Simulation summary

zinc blende Si0.5Ge0.5 (space group F-43m), cobalt in an interstitial position, an ordered alloy, charge 0, spin 3/2, about Td symmetry, nucleus: Ge with 4 Si at 2.40 to 2.41 Å, 4.86 Å from the atom with the most spin, mean of 4 alike by HSE06 (remark: the isotropic part lacks core polarization) → principal ⁷³Ge hyperfine value (smallest in size) -9.71 MHz, principal ⁷³Ge hyperfine value (middle in size) -9.71 MHz, principal ⁷³Ge hyperfine value (largest in size) -10.2 MHz